[r2SCAN meta-GGA] La2Mg4NiIr intermetallic [Amm2], 193Ir Mössbauer spectrum: isomer shift against Ir metal (Ir) = 1.83 mm/s